Calculated properties

Q: What does DFT (r2SCAN) give for an unsupported nanowire of diameter 1.02 nm with its axis along [100], made of Nb3Al [Pm-3n] (24 atoms per unit cell, composition Al6Nb18) (remark: magnetic here, unlike the bulk, perhaps spuriously)?
A: The density of states at the Fermi level is 0.706 states/(eV atom).

Task: estimate the binary-encounter-Bethe (BEB) theory on G0W0 levels//ωB97X-D3(BJ) result for gaseous InCl2(NH2) (name: amidodichloroindium) (remark: this method missed its lab check).
Answer: peak total electron-impact ionization cross section 13.5 Å²

Q: What does DD-PBE0 on HSE06 geometries give for the Ca_{Al}-C_{Al} associate in alpha-Al2O3 [R-3c] (charge -1, spin 1/2, about C1 symmetry, nucleus: O with 1 C at 1.43 Å and 3 Al at 1.91 to 2.11 Å, 1.43 Å from the atom with the most spin)?
A: The isotropic ¹⁷O hyperfine coupling a is -36.8 MHz, the axial ¹⁷O hyperfine coupling b (A∥ = a + 2b) is -10.3 MHz, the quadrupole coupling eQVzz/h of ¹⁷O is -7.60 MHz and the net spin on the atom (in its Voronoi cell) is 0.051 electrons.

Task: estimate the DFT (r2SCAN) result for Cr segregated to the coincidence interface between Mo(110) and body-centered cubic Ta(110) (solute on the most compressed Mo site, 1 solute per 0.63 nm², 9:8 surface-cell match, 19.5° rotation, Ta strained 1.1% and 1.1%) (remark: not checked against measurements; an idealized interface, with no sites tried inside the Ta; an atom of the conductor has entered the other material).
Answer: segregation energy from a substitutional site in bulk Mo (negative if bound) -0.01 eV

Q: What does DFT (r2SCAN) give for scandium and vanadium co-doped o-HfO2 (Pbcn), dopant contents 3.12% Sc and 3.12% V of cation sites (zero pressure, one Hf30ScVO64 SQS) (remark: not checked against measurements)?
A: The shortest edge of the pseudocubic cell is 4.891 Å, the middle edge of the pseudocubic cell is 5.204 Å and the longest edge of the pseudocubic cell is 5.733 Å.

Task: estimate the HSE06 on r²SCAN geometries result for a Ga atom (bonded to 4 O; 3.65 Å from the defect) at an O vacancy holding one H (charge +1; as H on metal; the missing O was bonded to 1 Ga and 2 Zn; nearest metals Ga at 1.8 Å, Zn at 1.9 Å, Zn at 2.6 Å, Zn at 3.4 Å and Ga at 3.4 Å) in amorphous Ga-Zn-O with Ga:Zn = 1:2 (remark: such values missed their lab check; a learned potential made the glass).
Answer: quadrupole coupling C_Q of ⁷¹Ga 19.8 MHz

Task: estimate the DFT (r2SCAN) result for vanadium incorporated on the Pt sublattice in PtAl2 [Fm-3m] (chemical potentials bounded by the elemental phases or spontaneous vacancy formation, competing compounds not considered) (remark: not checked against measurements).
Answer: solution energy (Pt-rich, V from bulk V) 4.51 eV and solution energy (Al-rich, V from bulk V) 1.61 eV

Q: What does DFT (r2SCAN) give for an Ir atom inserted into amorphous Si4O5N2 (total cell charge -1, mean over cells of the lowest-energy site) (remark: this method missed its lab check; a learned potential made the glass)?
A: The distance from Ir to its nearest atom is 1.99 Å.

Q: What does ωB97X-D3(BJ) give for the reactant complex of the gas-phase reaction HfCpCl3 + Si(OH)3(Si(OH)3) → Hf(Si(OH)3)Cl3 + Si(OH)3(cyclo[CHCHCHCHCH]) (singlet; second reactant: a molecular model of an oxygen vacancy, which is an Si-Si bond; surface modeled: silica)?
A: The Si-C distance (bond that the reaction forms) is 4.43 Å and the Si-C Mayer bond order (bond that the reaction forms) is 0.00.

Task: estimate the LAK on r²SCAN geometries result for an O atom (bonded to 2 Ga and 1 Zn at 1.82 to 2.05 Å) (the higher in coupling of 2 such) in amorphous Ga-Zn-O with Ga:Zn = 2:1 (defect-free quenched configuration #4) (remark: such values missed their lab check; a learned potential made the glass; the sign means little, as η is near 1).
Answer: quadrupole coupling C_Q of ¹⁷O -4.63 MHz

Q: What does DFT (r2SCAN) give for the 11 non-hydroxyl O atoms (those within 4 Å of the defect) at interstitial H (charge +1; as a hydroxyl; nearest metals Ga at 2.4 Å, In at 2.5 Å, In at 2.8 Å, In at 2.9 Å and In at 3.0 Å) in amorphous multicomponent oxide with In, Ga and Zn cations in a mole ratio of 3:2:1 (remark: not checked against measurements; a learned potential made the glass; without the cell's charged background, about 0.2 eV higher per unit of positive charge)?
A: The mean initial-state O 1s binding-energy shift (relative to the same atoms without the defect) is 0.16 eV.

Q: What does HISS + transition-state theory with r²SCAN prefactors give for interstitial H in amorphous In-Ga-Sn-Zn oxide (In:Ga:Sn:Zn = 2:1:1:2) (145-atom sample no. 5) (remark: a learned potential made the glass; the activation energy is too high, to judge by measurements on In-Ga-Zn oxides)?
A: The activation energy of the defect's diffusivity (charge +1, 100 to 400 °C) is 1.53 eV and the log10 of the diffusivity's Arrhenius prefactor in cm²/s (charge +1, 100 to 400 °C) is -0.4.

Q: What does DFT (PBEsol) give for rutile-structured TiO2 with Er-for-Ti and F-for-O substitutions (1 and 1, respectively, per 16-f.u. supercell) (lowest-energy arrangement identified, zero stress, space group Cm (No. 8), axes of the ideal rutile cell with a ≤ b) (remark: not checked against measurements; the rutile cell can't hold a distortion that may lower it)?
A: The lattice constant a is 4.622 Å, the lattice constant b is 4.622 Å, the lattice constant c is 2.976 Å, the volume per formula unit is 31.79 Å³ and the largest deviation of a cell angle from 90° is 0.1 degrees.

Task: estimate the DFT (r2SCAN) result for a Ga atom (with a share of the trapped electrons; neighbours O at 1.86, 1.90, 1.91 and 2.10 Å; nearest metal In at 2.74 Å; 1.76 Å from the defect) at an O vacancy (charge 0; the missing O was bonded to 1 In and 2 Ga; nearest metals Ga at 1.8 Å, In at 1.8 Å, Ga at 2.8 Å, Ga at 3.3 Å and Zn at 3.3 Å) in amorphous multicomponent oxide with In, Ga and Zn cations in a mole ratio of 1:3:2 (remark: such values missed their lab check; a learned potential made the glass).
Answer: quadrupole coupling C_Q of ⁷¹Ga 22.4 MHz and field-gradient asymmetry η 0.79

Q: What does DFT (r2SCAN) give for an O atom (bonded to 1 Ga and 3 Zn; 3.57 Å from the defect) at interstitial H (charge +1; as a hydroxyl; nearest metals Zn at 2.3 Å, Ga at 2.6 Å, Ga at 2.7 Å, In at 2.9 Å and Zn at 2.9 Å) in amorphous multicomponent oxide with In, Ga and Zn cations in a mole ratio of 1:1:4 (remark: such values missed their lab check; a learned potential made the glass; the sign means little, as η is near 1)?
A: The quadrupole coupling C_Q of ¹⁷O is 3.47 MHz and the field-gradient asymmetry η is 0.97.

Task: estimate the PBEsol (partly with r²SCAN force constants) + T-matrix and Boltzmann transport result for the point defect Ga_{C} in 3C-SiC [F-43m] (charge state +1, 2 unpaired electrons, free-carrier scattering neglected, defect concentration 1 × 10²⁰ cm⁻³, T = 300 K, RTA) (remark: the same calculation in r2SCAN missed its lab check on dopants that give free carriers; the defect's scattering is probably a little low; leaves out scattering by the defect's spin or reorientation; may not be converged in the phonon mesh; rough, as its electronic state depends on the k-points; sensitive to a small gap between the defect's levels).
Answer: phonon frequency (below which 50% of the heat is carried) 1.8 THz and phonon mean free path (below which 50% of the heat is carried) 2200 nm

Task: estimate the r²SCAN on HSE06 geometries result for the Ti_{Mg}-B_{Mg} associate in rock-salt MgO (charge 0, spin 3/2, about C1 symmetry, nucleus: Mg with 6 O at 2.02 to 2.12 Å and 1 B at 2.53 Å, 4.26 Å from the atom with the most spin) (remark: a state with opposed spins is lower; the ground state is unsure; the isotropic part lacks core polarization).
Answer: isotropic ²⁵Mg hyperfine coupling a -1.36 MHz and axial ²⁵Mg hyperfine coupling b (A∥ = a + 2b) -0.07 MHz

Q: What does r²SCAN with semicore states give for an O atom (bonded to 4 In and 1 Zn at 2.10 to 2.53 Å) in amorphous multicomponent oxide with In, Ga and Zn cations in a mole ratio of 2:1:3 (defect-free quenched configuration #7) (remark: such values missed their lab check; a learned potential made the glass)?
A: The quadrupole coupling C_Q of ¹⁷O is -0.82 MHz.

Task: estimate the r²SCAN+rVV10 result for P21/c Hf0.5Zr0.5O2 with 9.38% of the cations replaced by La and 9.38% by P (zero pressure, one Hf13Zr13La3P3O64 SQS).
Answer: density 7.250 g/cm³ and effective polar phonon frequency 299 cm-1

Task: estimate the r²SCAN ΔSCF on r²SCAN+rVV10 geometries result for a surface Ti atom (bonded to 5 O, and to O of the adsorbate; 2.6 Å below the adsorbate-free surface's top heavy atom) beside intact adsorbed MeOH on chlorinated rutile TiO2(110), with 2.6 terminal Cl and 2.6 bridging Cl per nm² (coverage 0.87 per nm²) (remark: its lab check passed, but had no case like this; the substrate's Ti line converged slowly; less sure, as electrons probably drifted into a level that the hole pulls down; less sure for a transition metal in a compound).
Answer: core-level Ti 2p3/2 binding-energy shift (relative to the substrate's own line) 0.12 eV and final-state (screening) part of the Ti 2p3/2 shift (relative to the substrate's own line) 0.06 eV

Task: estimate the r²SCAN+rVV10 result for the ligand transfer F* + AlH(CH3)2 → H* + AlF(CH3)2, which hands H to a top Zr atom (originally bonded to 6 F) on beta-ZrF4 (-111) (1.80 nm² slab cell).
Answer: length of the new H-Zr bond in the product 1.84 Å

Task: estimate the ωB97M-V/C-PCM//B3LYP-D4 result for the aqueous cleavage of the Si-C bond of SiF3-C2H5 (a cluster model of a low-k film, as made or after a plasma) by water (3 further explicit waters, in pure water, associative path) (remark: this method missed its lab check; in ωB97M-V/SMD it lies below a neighboring minimum, so is no barrier from that side).
Answer: Gibbs energy of the first transition state relative to the separated reactants (Si-O forms, 25 °C) 36.8 kJ/mol

Q: What does DFT (r2SCAN) give for Si on La's site next to interstitial O in hexagonal La2O3 [P-3m1] (charge -1, at a 4-fold site of O, C1 but nearly Cs symmetry, local vibrational mode: the highest of 5, mainly a stretch of Si-O) (remark: the structure may be metastable in r2SCAN)?
A: The share of the mode's kinetic energy (on the defect's O) is 0.61, the share of the mode's kinetic energy (on the defect's Si) is 0.36 and the angle of the motion from the c axis (for the defect's O) is 1 degrees.

Task: estimate the LAK + defect scattering theory result for interstitial N in Pd2Al3 [P-3m1] (having pushed one Pd off its site) (remark: not checked against measurements; less reliable, as a host atom has left its site).
Answer: residual resistivity in the dilute limit (averaged over directions) 34.0 μΩ cm per at.%

Q: What does DFT (PBEsol) give for the band of the scissor of SiH2 bonded to N and O (one mode per cell) at the reacting site before the step O-SiH2(NHtBu)* + H2O → O-SiH2(OH)* + tBuNH2 (earlier: SiH2(NHtBu)2 binds at O-H and loses NHtBu as tBuNH2) on a-InGaZnO4 (6.9 OH/nm²) (1.2 nm² per periodic cell) (remark: not checked against measurements; one small patch, and a learned potential made the glass; rough, from few k-points)?
A: The infrared intensity (per cell, summed over both in-plane directions) is 98 km/mol.

Q: What does PBEsol on HSE06 geometries give for the P_{Si}-F_{O} associate in Si2N2O [Cmc21] (charge +1, spin 1/2, about C1 symmetry, nucleus: N with 1 P at 1.65 Å and 2 Si at 1.77 to 1.78 Å, 1.65 Å from the atom with the most spin)?
A: The isotropic ¹⁴N hyperfine coupling a is 16.0 MHz, the axial ¹⁴N hyperfine coupling b (A∥ = a + 2b) is 7.32 MHz, the quadrupole coupling eQVzz/h of ¹⁴N is -2.55 MHz and the net spin on the atom (in its Voronoi cell) is 0.137 electrons.

Task: estimate the HSE06+D3(BJ) result for a molybdenum vacancy near the interface of amorphous HfO2 on monolayer MoS2 (depth 3.1 Å in the MoS2 monolayer from interface 2, 6 S neighbours) (remark: one site in one model; not converged with the cell's size; a broken-symmetry spin state; this method missed its lab check).
Answer: vertical level above valence band of monolayer MoS2 (charge +3 to +2) 0.71 eV, relaxation energy after the vertical transition (charge +3 to +2) 0.08 eV, vertical level above valence band of monolayer MoS2 (charge +2 to +3) 0.17 eV, relaxation energy after the vertical transition (charge +2 to +3) 0.46 eV and mass-weighted displacement ΔQ between the charge states (+3/+2) 3.1 amu^½ Å

Task: estimate the LDA on r²SCAN+rVV10 geometries result for a substrate-free Hf0.5Zr0.5O2 film 6 cation layers thick, cut parallel to the (001) plane of the monoclinic P21/c crystal (Hf–Zr plane-alternated film, 2×1 periodicity, bare, 2 In_Hf and 1 V_O per cell of area 53 Å², dopants in the surface cation layer on the lower-vacuum-level side of the undoped film) (remark: not checked against measurements).
Answer: solution energy (taking up bixbyite In2O3 and giving off monoclinic HfO2) -0.120 eV per In and change on doping in the vacuum-level step (face with the higher vacuum level before doping minus face with the lower vacuum level before doping) 0.03 eV

Q: What does r²SCAN + T-matrix and Boltzmann transport give for the point defect Cu_{Hf} in monoclinic HfO2 (charge state -2, 1 unpaired electron, off-centre Cu, no phonon scattering by free carriers, 1×10^20 cm^-3 defects, averaged over crystal directions) (remark: this method missed its lab check on dopants that give free carriers; the defect's scattering is probably a little low; leaves out scattering by the defect's spin or reorientation; the host's anharmonic force constants fit less well than usual)?
A: The lattice thermal conductivity at 300 K (with only the defect's force-constant change) is 9.85 W/(m K).

Task: estimate the rev-vdW-DF2//r²SCAN+rVV10 result for the etch step Cl2(g) → 2 Cl (each on 3 Ni) (Cl2 breaking its Cl-Cl bond) on pristine Ni(111) surface (0.83 nm² slab cell) (remark: not checked against measurements).
Answer: reaction energy (from the separated reactants to the product) -4.38 eV

Q: What does RPBE give for the Co-decorated Σ3(111)/[1-10] coherent twin GB in fcc-Ir (boundary loaded with 1.3 solute atoms per nm²) (remark: the same calculation in r2SCAN missed its lab check)?
A: The segregation energy from its most stable site in bulk Ir (negative if bound) (most stable site) is -0.13 eV.

Q: What does DD-r²SCAN give for interstitial C in zinc-blende GaAs [F-43m] (net spin 1 μB at charge +1 and 2 μB at charge 0, in a metastable form at charge +1) (remark: the spin is unsure)?
A: The mass-weighted displacement ΔQ between the charge states (+1/0) is 1.54 amu^½ Å and the largest displacement of an atom between the charge states (+1/0) is 0.06 Å.